Task: estimate the binary-encounter-Bethe (BEB) theory on Hartree-Fock orbitals with an ωB97M-V threshold result for gaseous FSO3H (name: fluorosulfonic acid) (remark: not checked against measurements).
Answer: total electron-impact ionization cross section at 200 eV 6.29 Å², total electron-impact ionization cross section at 500 eV 4.10 Å² and total electron-impact ionization cross section at 1000 eV 2.59 Å²